## ZrHfO4 (Pc), substitutional Mg on the Hf site (Mg_Hf), chemically ordered alloy, most stable configuration at every charge state
HSE06 hybrid DFT results
remark: not checked against measurements
change in formation energy at a hydrostatic volume change of -1.5% (charge -2, Fermi level at the valence band top): 46 meV
change in formation energy at a hydrostatic volume change of +1.5% (charge -2, Fermi level at the valence band top): -50 meV
change in formation energy at -2% biaxial strain in the (001) plane (charge -2, Fermi level at the valence band top): -12 meV
change in formation energy at +2% biaxial strain in the (001) plane (charge -2, Fermi level at the valence band top): -54 meV
change in formation energy at -1% strain under uniaxial stress along [100] (charge -2, Fermi level at the valence band top): -40 meV
change in formation energy at +1% strain under uniaxial stress along [100] (charge -2, Fermi level at the valence band top): 30 meV

## alpha-Al2O3, substitutional Fe on the Al site (Fe_Al), ground-state configuration in each charge state
HSE06 hybrid DFT results
remark: the supercell may bias an open shell's anisotropy; not checked against measurements
change in formation energy at a hydrostatic volume change of -1.5% (charge -1, Fermi level at the valence band top): 167 meV
change in formation energy at a hydrostatic volume change of +1.5% (charge -1, Fermi level at the valence band top): -164 meV
change in formation energy at -2% biaxial strain in the (001) plane (charge -1, Fermi level at the valence band top): 309 meV
change in formation energy at +2% biaxial strain in the (001) plane (charge -1, Fermi level at the valence band top): -540 meV
change in formation energy at -1% strain under uniaxial stress along [100] in the most favourable orientation (charge -1, Fermi level at the valence band top): 45 meV
change in formation energy at +1% strain under uniaxial stress along [100] in the most favourable orientation (charge -1, Fermi level at the valence band top): -101 meV

## HfSiO4 (I41/amd), P on Si's site next to a vacancy of Si, in its lowest form at each charge
HSE06 hybrid DFT results
remark: the supercell may bias an open shell's anisotropy; not checked against measurements
change in formation energy at a hydrostatic volume change of -1.5% (charge 0): 28 meV
change in formation energy at a hydrostatic volume change of +1.5% (charge 0): -61 meV
change in formation energy at -2% biaxial strain in the (001) plane (charge 0): 146 meV
change in formation energy at +2% biaxial strain in the (001) plane (charge 0): -307 meV
change in formation energy at -1% strain under uniaxial stress along [100] in the most favourable orientation (charge 0): 36 meV
change in formation energy at +1% strain under uniaxial stress along [100] in the most favourable orientation (charge 0): -77 meV

## FeSi-type CoSi, substitutional Ta on the Co site (Ta_Co)
DFT (PBEsol) results
remark: not checked against measurements
change in formation energy at a hydrostatic volume change of -1.5%: 302 meV
change in formation energy at a hydrostatic volume change of +1.5%: -291 meV
change in formation energy at -2% biaxial strain in the (001) plane: 490 meV
change in formation energy at +2% biaxial strain in the (001) plane: -468 meV
change in formation energy at -1% strain under uniaxial stress along [100]: 86 meV
change in formation energy at +1% strain under uniaxial stress along [100]: -86 meV